{"formula": "Ti2NbO6", "sg": "P42/mnm", "xc": "r²SCAN", "weighted surface energy γ̄ (Wulff shape) [J m⁻²]": 0.84, "surface area fraction of the dominant form on the equilibrium crystal shape [%]": 67, "Wulff shape flatness": 1, "degree of elongation of the equilibrium particle shape": 1.77, "Wadell sphericity of the Wulff polyhedron": 0.85, "nanoparticle formation energy (size 5 nm) [eV atom⁻¹]": -3.059}
{"formula": "Sc2Mo", "sg": "#63", "xc": "r²SCAN", "weighted surface energy γ̄ (Wulff shape) [J m⁻²]": 1.18, "surface area fraction of the dominant form on the equilibrium crystal shape [%]": 36, "Wulff shape flatness": 1.45, "degree of elongation of the equilibrium particle shape": 1.1, "Wadell sphericity of the Wulff polyhedron": 0.89, "nanoparticle formation energy (size 5 nm) [eV atom⁻¹]": 0.396}
{"formula": "K2Nb3Se6", "sg": "#38", "xc": "r²SCAN", "remark": "with most of the surface rearranged", "weighted surface energy γ̄ (Wulff shape) [J m⁻²]": 0.53, "surface area fraction of the dominant form on the equilibrium crystal shape [%]": 37, "Wulff shape flatness": 1.68, "degree of elongation of the equilibrium particle shape": 1.18, "Wadell sphericity of the Wulff polyhedron": 0.87, "nanoparticle formation energy (size 5 nm) [eV atom⁻¹]": -1.098}
{"formula": "Y2BiO2", "sg": "#139", "xc": "GGA-PBEsol", "weighted surface energy γ̄ (Wulff shape) [J m⁻²]": 0.875, "surface area fraction of the dominant form on the equilibrium crystal shape [%]": 49, "Wulff shape flatness": 1.06, "degree of elongation of the equilibrium particle shape": 1, "Wadell sphericity of the Wulff polyhedron": 0.91, "nanoparticle formation energy (size 5 nm) [eV atom⁻¹]": -2.635}
{"formula": "Zr3PbC2", "sg": "P63/mmc", "xc": "r²SCAN", "weighted surface energy γ̄ (Wulff shape) [J m⁻²]": 1.77, "surface area fraction of the dominant form on the equilibrium crystal shape [%]": 38, "Wulff shape flatness": 1.03, "degree of elongation of the equilibrium particle shape": 1, "Wadell sphericity of the Wulff polyhedron": 0.93, "nanoparticle formation energy (size 5 nm) [eV atom⁻¹]": -0.656}
{"formula": "Sc5Sb4S", "sg": "#87", "xc": "r²SCAN", "weighted surface energy γ̄ (Wulff shape) [J m⁻²]": 0.52, "surface area fraction of the dominant form on the equilibrium crystal shape [%]": 66, "Wulff shape flatness": 1.047, "degree of elongation of the equilibrium particle shape": 1, "Wadell sphericity of the Wulff polyhedron": 0.81, "nanoparticle formation energy (size 5 nm) [eV atom⁻¹]": -1.165}
{"formula": "Tl2MnGeTe4", "sg": "#121", "xc": "r²SCAN", "weighted surface energy γ̄ (Wulff shape) [J m⁻²]": 0.20, "surface area fraction of the dominant form on the equilibrium crystal shape [%]": 55, "Wulff shape flatness": 1, "degree of elongation of the equilibrium particle shape": 2.51, "nanoparticle formation energy (size 5 nm) [eV atom⁻¹]": -0.295}
{"formula": "YV6Ge6", "sg": "#191", "xc": "r²SCAN", "weighted surface energy γ̄ (Wulff shape) [J m⁻²]": 1.96, "Wulff shape flatness": 1, "degree of elongation of the equilibrium particle shape": 1.02, "Wadell sphericity of the Wulff polyhedron": 0.95, "nanoparticle formation energy (size 5 nm) [eV atom⁻¹]": -0.235}
{"formula": "Ti8Nb2CrSb5", "sg": "#97", "case": "face: (0 0 1)", "xc": "GGA-PBEsol", "weighted surface energy γ̄ (Wulff shape) [J m⁻²]": 1.70, "surface area fraction of the dominant form on the equilibrium crystal shape [%]": 30, "Wulff shape flatness": 1.01, "degree of elongation of the equilibrium particle shape": 1, "Wadell sphericity of the Wulff polyhedron": 0.98, "nanoparticle formation energy (size 5 nm) [eV atom⁻¹]": -0.219}
{"formula": "BeHfTe", "sg": "P63/mmc", "xc": "r2SCAN+rVV10", "weighted surface energy γ̄ (Wulff shape) [J m⁻²]": 0.53, "surface area fraction of the dominant form on the equilibrium crystal shape [%]": 60, "Wulff shape flatness": 3.15, "degree of elongation of the equilibrium particle shape": 1, "Wadell sphericity of the Wulff polyhedron": 0.74, "nanoparticle formation energy (size 5 nm) [eV atom⁻¹]": -0.379}
{"formula": "Ti3Sn7O20", "sg": "#65", "xc": "r²SCAN", "weighted surface energy γ̄ (Wulff shape) [J m⁻²]": 1.26, "surface area fraction of the dominant form on the equilibrium crystal shape [%]": 32, "Wulff shape flatness": 1.003, "degree of elongation of the equilibrium particle shape": 1.4, "nanoparticle formation energy (size 5 nm) [eV atom⁻¹]": -2.163}
{"formula": "Li4Mn3Cl10", "sg": "#12", "xc": "r2SCAN+U+rVV10", "weighted surface energy γ̄ (Wulff shape) [J m⁻²]": 0.31, "surface area fraction of the dominant form on the equilibrium crystal shape [%]": 30, "Wulff shape flatness": 1.36, "degree of elongation of the equilibrium particle shape": 1.049, "Wadell sphericity of the Wulff polyhedron": 0.88, "nanoparticle formation energy (size 5 nm) [eV atom⁻¹]": -1.781}